HSE06-D3(BJ)//r²SCAN+rVV10 predicts that the etch step (*O)3SiCl + HCl(g) + H2O(g) → (*O)2SiCl2 + *OH + H2O(g) (HCl breaking the Si-O back bond, with H2O as the proton's relay) on OH-terminated SiO$_{2}$(101) (α-cristobalite, single silanols, 4.9 OH nm⁻²) (simulation box with 1.63 nm² in-plane area) has a slab LUMO energy vs. vacuum after reaction, with any gas-phase product removed of -1.52 eV.